According to TASK, a threefold-coordinated Ga with a dangling bond, bonded to two As and one O, near the interface of Al2O3 on the cation-terminated In0.5Ga0.5As(001) surface (0.4 Å into In0.5Ga0.5As from interface 1 (cation-terminated top (001) face of In0.5Ga0.5As, in contact with Al2O3)) (remark: one site in one model; one charge is only metastable; the same calculation in HSE06 failed its lab check on Si and SiC) has an E(0/-1) − E_V, with E_V of In0.5Ga0.5As of 0.98 eV.